r2SCAN+rVV10 with PBEsol's Born charges and ε∞ gives Ruddlesden-Popper-type Ca4Zr3O10 ((001) film at +2% biaxial strain, space group Pc, the ideal Ruddlesden-Popper cell's axes a ≤ b, single domain at 0 K and fixed strain) (remark: not checked against measurements; the Ruddlesden-Popper cell can't hold tilts that may lower it; r2SCAN+rVV10 missed a lab check of how strain shifts anatase's soft mode) an induced out-of-plane polarisation at a field of 1 MV/cm, in the softer sense of 1.90 μC/cm² and a stored energy density at an out-of-plane field of 1 MV/cm in the softer direction of 0.96 J/cm³.